DFT results

the gas-phase dissociative electron attachment e⁻ + TaHF → TaH + F⁻ by PBE0-D3(BJ)//ωB97X-D3(BJ) (remark: not checked against measurements; includes a large, rough spin-orbit shift; a ground state's spin is unsure) -> thermochemical threshold energy at 0 K 3.26 eV
the gas-phase ion-pair formation e⁻ + MoCl3I → MoCl2I⁺ + Cl⁻ + e⁻ by CCSD(T)//ωB97X-D3(BJ) (remark: not checked against measurements; some of this molecule's thresholds have a large triples correction) -> thermochemical threshold energy at 0 K 8.51 eV
gas-phase dissociative electron attachment e⁻ + GeMe3(NEt2) → GeMe3 + NEt2⁻ by r2SCAN-D4//ωB97X-D3(BJ) (remark: not checked against measurements) -> thermochemical threshold energy at 0 K 2.27 eV
gas-phase dipolar dissociation e⁻ + IrCl → Ir⁺ + Cl⁻ + e⁻ by CCSD(T)//ωB97X-D3(BJ) (remark: not checked against measurements; a ground state's spin is unsure) -> thermochemical threshold energy at 0 K 8.60 eV
process TeO2Cl2(g) + e⁻ → TeO2Cl⁺(g, rearranged) + Cl(g) + 2e⁻ by r2SCAN-D4//ωB97X-D3(BJ) (remark: not checked against measurements) -> thermochemical threshold energy at 0 K 11.81 eV
gas-phase dipolar dissociation e⁻ + SeS → Se⁺ + S⁻ + e⁻ by PBE0-D3(BJ)//ωB97X-D3(BJ) (remark: not checked against measurements) -> thermochemical threshold energy at 0 K 11.64 eV
gas-phase dissociative electron attachment e⁻ + SiHMeCl2 → SiMeCl2⁻ + H by r2SCAN-D4//ωB97X-D3(BJ) (remark: not checked against measurements) -> thermochemical threshold energy at 0 K 1.74 eV
dissociative attachment process e + OsO2Cl → Cl⁻ + OsO2 in the gas phase by B2GP-PLYP-D3(BJ)//ωB97X-D3(BJ) (remark: not checked against measurements) -> thermochemical threshold energy at 0 K 0.69 eV
ion-pair production in the gas phase (e + IrH(CO) → Ir(CO)⁺ + H⁻ + e) by B2GP-PLYP-D3(BJ)//ωB97X-D3(BJ) (remark: not checked against measurements; includes a large, rough spin-orbit shift) -> thermochemical threshold energy at 0 K 10.95 eV
gas-phase DEA reaction WFCl4 + e⁻ → WCl4⁻ + F by B2GP-PLYP-D3(BJ)//ωB97X-D3(BJ) (remark: not checked against measurements) -> thermochemical threshold energy at 0 K 2.25 eV
the gas-phase ion-pair formation e⁻ + Ta(OEt)5 → Ta(OEt)4⁺ + OEt⁻ + e⁻ by B2GP-PLYP-D3(BJ)//ωB97X-D3(BJ) (remark: not checked against measurements) -> thermochemical threshold energy at 0 K 7.13 eV
ion-pair production in the gas phase (e + NbH4 → NbH3⁺ + H⁻ + e) by ωB97M-V//ωB97X-D3(BJ) (remark: not checked against measurements) -> thermochemical threshold energy at 0 K 9.98 eV
gas-phase dissociative ionization e⁻ + LaH(vinyl)2 → LaH(vinyl) + C2H3⁺ + 2 e⁻ by B2GP-PLYP-D3(BJ)//ωB97X-D3(BJ) (remark: not checked against measurements) -> thermochemical threshold energy at 0 K 11.97 eV
gas-phase ion-pair formation e⁻ + BH(OiPr) → BH⁻ + OiPr⁺ (rearranged) + e⁻ by CCSD(T)//ωB97X-D3(BJ) (remark: not checked against measurements) -> thermochemical threshold energy at 0 K 10.64 eV
gas-phase dissociative ionization e⁻ + Ru(CO)4(thf) → Ru(CO)3(thf)⁺ + CO + 2 e⁻, thf: tetrahydrofuran by B2GP-PLYP-D3(BJ)//ωB97X-D3(BJ) (remark: not checked against measurements) -> thermochemical threshold energy at 0 K 8.06 eV
the gas-phase dissociative ionization e⁻ + ZrF(OH)2 → ZrF(OH)⁺ + OH + 2 e⁻ by ωB97M-V//ωB97X-D3(BJ) (remark: not checked against measurements) -> thermochemical threshold energy at 0 K 12.33 eV
dissociative attachment process e + RuOBr2 → O⁻ + RuBr2 in the gas phase by B2GP-PLYP-D3(BJ)//ωB97X-D3(BJ) (remark: not checked against measurements; a ground state's spin is unsure) -> thermochemical threshold energy at 0 K 3.46 eV
the gas-phase dissociative electron attachment e⁻ + MoF4Cl → MoF4 + Cl⁻ by B2GP-PLYP-D3(BJ)//ωB97X-D3(BJ) (remark: not checked against measurements) -> thermochemical threshold energy at 0 K -0.83 eV
gas-phase DEA reaction MoSF4 + e⁻ → MoF4⁻ + S by r2SCAN-D4//ωB97X-D3(BJ) (remark: not checked against measurements) -> thermochemical threshold energy at 0 K 2.02 eV
gas-phase ion-pair formation e⁻ + Fe(CO)3(NCMe) → Fe(CO)3⁻ + MeCN⁺ + e⁻, NCMe: acetonitrile by ωB97M-V//ωB97X-D3(BJ) (remark: not checked against measurements; a ground state's spin is unsure) -> thermochemical threshold energy at 0 K 11.67 eV
gas-phase dissociative electron attachment e⁻ + AlCpMe2 → AlMe2 + Cp⁻ by B2GP-PLYP-D3(BJ)//ωB97X-D3(BJ) (remark: not checked against measurements) -> thermochemical threshold energy at 0 K 1.54 eV
the gas-phase ion-pair formation e⁻ + TaCl5(NCMe) → TaCl4(NCMe)⁺ + Cl⁻ + e⁻, NCMe: acetonitrile by r2SCAN-D4//ωB97X-D3(BJ) (remark: not checked against measurements) -> thermochemical threshold energy at 0 K 6.46 eV
gas-phase dissociative electron attachment e⁻ + GeMe2Cl → GeMe2⁻ + Cl by PBE0-D3(BJ)//ωB97X-D3(BJ) (remark: not checked against measurements) -> thermochemical threshold energy at 0 K 2.68 eV
the gas-phase ion-pair formation e⁻ + ReF2 → ReF⁺ + F⁻ + e⁻ by B2GP-PLYP-D3(BJ)//ωB97X-D3(BJ) (remark: not checked against measurements) -> thermochemical threshold energy at 0 K 10.22 eV
gas-phase dipolar dissociation e⁻ + PI → P⁺ + I⁻ + e⁻ by PBE0-D3(BJ)//ωB97X-D3(BJ) (remark: not checked against measurements) -> thermochemical threshold energy at 0 K 9.88 eV
gas-phase dissociative attachment (e + GeO(OH) → OH⁻ + GeO) by r2SCAN-D4//ωB97X-D3(BJ) (remark: not checked against measurements) -> thermochemical threshold energy at 0 K 0.20 eV
gas-phase dissociative ionization e⁻ + Ti(tBu)Cl3 → Ti(tBu)Cl2 + Cl⁺ + 2 e⁻ by PBE0-D3(BJ)//ωB97X-D3(BJ) (remark: not checked against measurements) -> thermochemical threshold energy at 0 K 17.22 eV
gas-phase dissociative electron attachment e⁻ + AlMe3(NMe3) → AlMe3⁻ + NMe3 by PBE0-D3(BJ)//ωB97X-D3(BJ) (remark: not checked against measurements) -> thermochemical threshold energy at 0 K 1.14 eV
gas-phase ion-pair formation e⁻ + WCl5(NHMe) → WCl4(NHMe)⁺ + Cl⁻ + e⁻ by B2GP-PLYP-D3(BJ)//ωB97X-D3(BJ) (remark: not checked against measurements) -> thermochemical threshold energy at 0 K 6.70 eV
gas-phase dissociative electron attachment e⁻ + SiMe(NC4H8) → Si(NC4H8)⁻ + CH3, ligand: pyrrolidino by ωB97M-V//ωB97X-D3(BJ) (remark: not checked against measurements; a ground state's spin is unsure) -> thermochemical threshold energy at 0 K 3.09 eV
gas-phase dissociative electron attachment e⁻ + HfMe2 → HfMe + CH3⁻ by PBE0-D3(BJ)//ωB97X-D3(BJ) (remark: not checked against measurements; the spin-orbit correction may lower a closed shell slightly too much) -> thermochemical threshold energy at 0 K 3.14 eV
gas-phase dissociative electron attachment e⁻ + TiCp2Cl → TiCpCl + Cp⁻ by ωB97M-V//ωB97X-D3(BJ) (remark: not checked against measurements) -> thermochemical threshold energy at 0 K 1.78 eV